First-principles data

Calculations on MgPRh in P-62m with r2SCAN, from the Fermi surface yield a mean plasma frequency of 4.30 eV. Calculations on platinum digermanide in Pnnm with r2SCAN, from the Fermi surface yield a mean plasma frequency of 4.30 eV. Calculations on Co<sub>2</sub>KN<sub>2</sub> in I4/mcm with r2SCAN+rVV10, from the Fermi surface yield a mean plasma frequency of 2.23 eV. With r2SCAN, from the Fermi surface, we obtain for Y3Ga3Si in Imm2 a mean plasma frequency of 3.21 eV. With r2SCAN+rVV10, from the Fermi surface, we obtain for Li2Pt2Sn in P-1 a mean plasma frequency of 4.02 eV. With r2SCAN, from the Fermi surface, we obtain for CaGe<sub>3</sub>Sr<sub>4</sub> in I4/mcm a mean plasma frequency of 0.46 eV. With r2SCAN, from the Fermi surface, we obtain for tungsten digermanide in Pnma a mean plasma frequency of 1.63 eV. Calculations on Rh<sub>2</sub>SiY in Fm-3m with r2SCAN, from the Fermi surface yield a mean plasma frequency of 4.17 eV.